DFT results

With HSE06 hybrid DFT, we obtain for HfNiPb [F-43m] a calculated minimum vertical gap between the valence and conduction bands of 1.53 eV and a calculated fundamental gap including spin–orbit effects of 0.31 eV.
Calculations on W2Y2La2CaO12 [C2/m, monoclinic] with r2SCAN meta-GGA yield a calculated minimum vertical gap between the valence and conduction bands of 1.88 eV.